First-principles data

With optB86b-vdW, we obtain for the bilayer with HfS2 below and PtSSe above, AbC CaB stacking, PtSSe layered S-Pt-Se from the bottom (stacking sequence read from the bottom up, capital letters denote anions, lattice-matched by strain) (remark: not checked against measurements) a potential step (top vacuum minus bottom vacuum) of 784.4 mV.

With HSE06-D3(BJ) on r2SCAN+rVV10 geometries, we obtain for a bilayer of GaSe-type GaInS2 (S-In-Ga-S from the bottom) on GaSe in AbbA AbbA stacking (stacking sequence read from the bottom up, capital letters denote anions, lattice-matched by strain) (remark: not checked against measurements) a potential step (top vacuum minus bottom vacuum) of 378.3 mV.